First-principles data

monoclinic GaBNP [C2/m], 2D form, 1L nanosheet; HSE06+D3; electron affinity χ: 3.63 eV
CuC4N2H4Cl2, neutral C-on-N antisite in a sheet, 26-atom cell, from the pure elements; WC (remark: doubtful: it includes the strain energy of another functional's geometry); E_form: 0.94 eV
tetragonal BaPbTiNbO6 [I4/mmm]; DFT-HSE06 (remark: doubtful: it includes the strain energy of another functional's geometry); mixing enthalpy with respect to P4/mmm Pb2TiNbO6 and P4/mmm Ba2TiNbO6: -1.373 meV atom⁻¹
cubic Sc6Sn2O [Fm-3m], (111) slab, thickness t = 5.1 Å; DFT-PBEsol; surface energy γ: 1.28 J m⁻²
MgScPd4Sn2 [R-3m], neutral Mg-on-Sc antisite, 32-atom cell, from the pure elements; DFT-PBEsol; E_form: 0.81 eV
rhombohedral Ca2NH [R-3m]; r²SCAN+rVV10; ΔHf: -0.99 eV atom⁻¹
rhombohedral ScNi3PtAu [R3m]; MACE-MPA-0 (machine-learned potential); ΔHf: -0.48 eV atom⁻¹
tetragonal Mg2LaPt2 [P4/mmm], neutral Mg vacancy defect, pure-element reservoirs, 30-atom supercell; PET-OMat-S (machine-learned potential); E_form: 1.25 eV
monoclinic Cs2Tl3Cl5 [C2/m], (010) slab, thickness t = 4.6 Å; DFT-r2SCAN; ionization energy: 5.41 eV
L10 PtMn, Al at the Pt position, on 1 of 16 sublattice sites; PBEsol+DMFT; maximum long-time d-shell magnetic moment in the paramagnetic phase: 3.714 μ_B; max. instantaneous d moment: 3.851 μ_B
Ta4NbC5, slab model of the (001) surface, approx. thickness 9 Å, Ti instead of the outermost Ta; BEEF-vdW; density of states N(E) averaged over approximately EF ± 0.2 eV: 0.207 states/eV per atom
orthorhombic SrNi2Si [Pmmn]; PET-OMat-S (machine-learned potential); G_VRH: 23.12 GPa; isotropic Young's modulus in the Voigt–Reuss–Hill (VRH) scheme: 62.16 GPa; VRH Poisson's ratio: 0.344; longitudinal wave speed cL in a polycrystal: 4.325 km s⁻¹; polycrystalline shear wave velocity: 2.106 km s⁻¹; Debye temperature from elastic wave velocities: 266.0 K
YSc2Ti3Pt3 [Amm2]; rev-vdW-DF2; density of states N(E) averaged over approximately EF ± 0.4 eV: 1.007 states/eV per atom
monoclinic GdS2 [P21/c], (001) slab, thickness t = 11.6 Å; DFT-HSE06; calculated bandgap: 1.94 eV
Mg3Zn3S2Te4 [P1], Cu substituting for Mg (next to 2 S and 2 Te), 1 in 9; LC-ωPBE; total spin moment per cell: 1 μ_B; maximum local spin moment: 0.206 μ_B
monoclinic Pd7Sn7Pb [Pm]; PET-MAD-S 1.6 (machine-learned potential); polycrystalline shear wave velocity: 1.710 km s⁻¹; Debye temperature from elastic wave velocities: 209.2 K
InCuGa2O4 [P-1], Br substituting for O (site 2 of 4), 1 in 16; BEEF-vdW (remark: doubtful: it includes the strain energy of another functional's geometry); substitutional energy: 1.93 eV
L-LiTa3O8; DFT-PBEsol; bulk modulus B0: 115 GPa
tetragonal Cs4RuO4 [I4/m], (001) slab, thickness t = 11.8 Å; DFT-r2SCAN (remark: not the ground state); total magnetic moment per atom: 0.22 μ_B/atom
rhombohedral Sc7NiCl12 [R-3], Zr at the Sc position (next to 6 Cl), on 1 of 14 sublattice sites; DFT-r2SCAN; substitutional energy: 1.82 eV
Heusler Co2FeSi, Ru at the Co position, on 1 of 16 sublattice sites; DFT-r2SCAN; substitutional energy: 0.13 eV
pyrite LiO2; PBEsol+D3(BJ); density of states N(E) averaged over approximately EF ± 0.4 eV: 1.192 states/eV per atom
rhombohedral Sc4Au3Ge [R-3m]; DFT-PBEsol; lowest zone-center optical phonon frequency (negative if imaginary): 34.31 cm-1
HfSn3O8 [Cm], neutral O interstitial, 36-atom cell, from the pure elements; r²SCAN+D3(BJ)-ATM; E_form: 1.39 eV
tetragonal MnCuZn6 [P4/mmm], neutral Mn antisite on the Cu site, supercell of 32 atoms; DFT-r2SCAN; density of states N(E) averaged over approximately EF ± 0.4 eV: 0.319 states/eV per atom; DOS spin polarization near EF: -33.46 %; total spin moment per cell: 17.32 μ_B; maximum local spin moment: 3.796 μ_B
corundum-type V2O3, (10-11) slab, thickness t = 6.0 Å; HSE12; total magnetic moment per atom: 0.80 μ_B/atom
tetragonal MgTiTa [P4/nmm], Mo at the Ta position, on 1 of 8 sublattice sites; r²SCAN+SOC; density of states N(E) averaged over approximately EF ± 0.4 eV: 0.897 states/eV per atom
monoclinic YLuCl2Br4 [C2]; PET-MAD-S 1.6+D3(BJ) (machine-learned potential); ΔHf: -2.44 eV atom⁻¹
hexagonal Y3IrNi2Al3 [P-62m]; DFT-r2SCAN; density of states N(E) averaged over approximately EF ± 0.4 eV: 0.746 states/eV per atom
tetragonal Ru4PdSi5 [P4/mmm], (110) slab, thickness t = 8.3 Å; DFT-PBEsol; work function φ: 4.97 eV
cubic Y6Al2N [Fm-3m], neutral H interstitial defect, supercell of 36 atoms; DFT-r2SCAN; density of states N(E) averaged over approximately EF ± 0.4 eV: 0.764 states/eV per atom
α-CuGaO2, Zr at the Cu position, 7.69% Zr doping; DFT-HSE06 (remark: doubtful: differences from other cells or methods may come from unequal k-meshes, smearings or other settings); maximum local spin moment: 0.693 μ_B